We ran PBEsol on Zr<sub>3</sub>C<sub>2</sub>Cl<sub>2</sub> (space group P-3m1) (wavelength: 555, thickness: 200) and found that its yellowness b* is -21, its chroma C* is 23, its share of sunlight that a flat surface absorbs is 57 %, its transmittance of daylight through a film 200 nm thick is 5 %, its width of the hyperbolic range of photon energy is 0.35 eV and its contrast of the reflectance between polarisations at 555 nm is 8 points.
When Li<sub>4</sub>ZnP<sub>2</sub> (space group R3m) is calculated with r2SCAN+rVV10, the net moment is 0.0 μB/atom.
We ran r2SCAN on Sc<sub>17</sub>CO<sub>6</sub>N<sub>10</sub> (space group C2/m) and found that its width of the clear window above the lowest plasmon is 0.41 eV, its chroma C* is 28, its lightness L* is 32, its redness a* is 19, its yellowness b* is -21 and its least plasma energy over polarisations is 3.93 eV.
When Be<sub>3</sub>Si<sub>2</sub> (space group P-3) is calculated with r2SCAN, the volume is 13 Å³/atom.
We ran r2SCAN+rVV10 on the NaLa<sub>2</sub>BiSe<sub>2</sub>(01-13) surface (space group P-3m1) and found that its surface energy is 0.6 J/m2.
When lead aluminate (space group Ama2) is calculated with r2SCAN (remark: with spin-orbit coupling), the energy above competing phases is 31 meV/atom.
We ran r2SCAN on AgCd2AsI2 (space group I-4m2) and found that its density is 5.34 g/cm³, its energy above competing phases is 73 meV/atom and its cohesive energy is 2.09 eV/atom.
When Sc<sub>5</sub>S<sub>4</sub>Cl<sub>2</sub> (space group P-3m1) (spin-orbit: if heavy) is calculated with r2SCAN, the logarithmic mean energy of the phonons that couple in r2SCAN, with any correction for spin-orbit coupling is 15.1 meV, the London penetration depth without defects in r2SCAN, with any correction for spin-orbit coupling is 66 nm, the coherence length without defects in r2SCAN, with any correction for spin-orbit coupling is 37 nm, the spread of the superconducting gap over the Fermi surface in r2SCAN, with any correction for spin-orbit coupling is 59 % and the product of λ and the phonons' mean square energy in r2SCAN, with any correction for spin-orbit coupling is 330 meV².
When LuMnGa (space group Pnma) is calculated with r2SCAN, the density is 8.60 g/cm³, the energy above competing phases is 17 meV/atom, the cohesive energy is 3.94 eV/atom and the states at Fermi level is 0.34 per eV per atom.
We ran PBE0 on CsReO4 (space group P213) and found that its volume is 24 Å³/atom.
When MgBe2V2O8 (space group P-3) is calculated with r2SCAN, the bulk modulus is 117 GPa.
When As<sub>2</sub>Te<sub>2</sub>S (space group R-3m) is calculated with r2SCAN+rVV10, the density is 5.66 g/cm³, the energy above competing phases is 31 meV/atom and the cohesive energy is 2.88 eV/atom.
We ran r2SCAN+rVV10 on ordered ZnTe<sub>0.5</sub>Se<sub>0.5</sub> (space group P-4m2) and found that its energy of formation is -0.7 eV/atom.
We ran r2SCAN on loellingite iron diarsenide and found that its density is 7.59 g/cm³, its energy above competing phases is -43 meV/atom and its cohesive energy is 3.60 eV/atom. When it is measured, the density is 7.4 g/cm³ (loellingite).
We ran r2SCAN+U on CoAuO<sub>2</sub> (space group Pna2<sub>1</sub>) and found that its largest atomic moment is 2.75 μB, its magnetisation is 0.00 T and its lead of parallel spins over the best other order is -162 meV per magnetic atom.
We ran r2SCAN on Zr<sub>6</sub>NbS<sub>8</sub> (space group P-6m2) and found that its net moment is 0.0 μB/atom.
When LiW3O5N (space group Cmc21) is calculated with r2SCAN+U, the bulk modulus is 106 GPa.
We ran Boltzmann equation in r2SCAN+U on Mg2Cr3VO8 (space group R-3m) (temperature: 600) (remark: without scattering by spins) and found that its mean lattice thermal conductivity in r2SCAN+U at 600 K is 16.7 W/(m K), its lattice thermal conductivity in its worst direction at 600 K by the Boltzmann equation in r2SCAN+U is 15.38 W/(m K) and its ratio of the best direction's lattice thermal conductivity to the worst's at 600 K by the Boltzmann equation in r2SCAN+U is 1.13.
We ran r2SCAN on Na2Si2O5 (space group P21/c) and found that its density is 2.49 g/cm³, its energy above competing phases is 6 meV/atom and its cohesive energy is 5.58 eV/atom. When it is measured, the density is 2.48 g/cm³ (natrosilite (β), measured specific gravity).
We ran HSE06 on BaB<sub>2</sub>C<sub>8</sub> (space group Cm) and found that its volume is 13 Å³/atom.
We ran PBEsol on Sr<sub>3</sub>Ca<sub>2</sub>ZrIr (space group P4/nmm) and found that its shear modulus is 10 GPa and its Young's modulus is 25 GPa.
When 1T-NbTe2 (space group P-3m1) is calculated with vdW-DF-cx, the net moment is 0.0 μB/atom.
We ran Boltzmann equation in r2SCAN+U, with Cr's mass set to 27 on ZnCoCr<sub>4</sub>O<sub>8</sub> (space group F-43m) (temperature: 300, mass of: Cr, mass: 27.0) (remark: without scattering by spins) and found that its mean lattice thermal conductivity at 300 K by the Boltzmann equation in r2SCAN+U, with one element's mass changed is 41.21 W/(m K), its lattice thermal conductivity in its best direction at 300 K by the Boltzmann equation in r2SCAN+U, with one element's mass changed is 41.21 W/(m K), its lattice thermal conductivity in its worst direction at 300 K by the Boltzmann equation in r2SCAN+U, with one element's mass changed is 41.21 W/(m K), its ratio of the best direction's lattice thermal conductivity to the worst's at 300 K by the Boltzmann equation in r2SCAN+U, with one element's mass changed is 1.00, its mean lattice thermal conductivity with one isotope of each element at 300 K by the Boltzmann equation in r2SCAN+U, with one element's mass changed is 42.33 W/(m K) and its lattice thermal conductivity along a at 300 K by the Boltzmann equation in r2SCAN+U, with one element's mass changed is 41.21 W/(m K).
We ran HSE06 on AcAlN2 (space group P21/c) and found that its net moment is 0.0 μB/atom.
We ran CCSD(T) on pairs of molecules (with Hartree-Fock, MP2 and D4 for the rest) on carbon diselenide (space group Cmce) and found that its lattice energy by CCSD(T) is 55.8 kJ/mol.
We ran r2SCAN on Sr8LaHf3V6O27 (space group P-31m) (remark: the magnetic order is undecided) and found that its largest atomic moment is 0.91 μB, its magnetisation is 0.00 T, its size of the spin polarisation at Fermi level is 0.00 % and its lead of parallel spins over the best other order is -3 meV per magnetic atom.
When ScGaO3 (space group R3m) is calculated with HSE06, the calculated band gap is 4.8 eV.
When Ca<sub>5</sub>Ga<sub>2</sub>Sb<sub>6</sub> (space group Pbam) is calculated with r2SCAN, the density is 4.68 g/cm³, the energy above competing phases is -11 meV/atom and the cohesive energy is 3.33 eV/atom. In experiments on it, the density is 4.7 g/cm³ (orthorhombic, from X-ray cell).
We ran r2SCAN on VMo<sub>7</sub> (space group P4/mmm) and found that its volume is 15 Å³/atom.
When Ti<sub>2</sub>Nb<sub>4</sub>V<sub>4</sub>O<sub>11</sub> (space group C2/m) (double counting: following, bands: r2scan, kelvin: 600, wavelength: 633) is calculated with r2SCAN+DMFT at 600 K with no U on the anions, the reflectance at 633 nm by DMFT is 38 %, the absorption coefficient at 633 nm by DMFT is 28.9 per μm, the photon energy at which an insulator's absorption reaches 5 per μm by DMFT is 1.1 eV and the solar absorptance of an insulator's 200 nm film by DMFT is 85 %.
We ran isotropic Eliashberg theory in r2SCAN on Sc<sub>2</sub>Os<sub>3</sub>Al (space group P6<sub>3</sub>/mmc) and found that its superconducting temperature by isotropic Eliashberg theory is 7.8 K.
We ran r2SCAN+rVV10 on Hg<sub>7</sub>Se<sub>2</sub> (space group P-4m2) and found that its energy of formation is 0.0 eV/atom.